DFT results

HSE gives ScPtCo2 (P4/mmm) (spins parallel) a net magnetic moment of 0.74 μB per atom.

GGA-PBEsol gives CaCuFeGe2 (I-4m2) (remark: not the ground state; doubtful) a magnetocrystalline anisotropy (positive for an easy axis) of -0.140 meV/atom.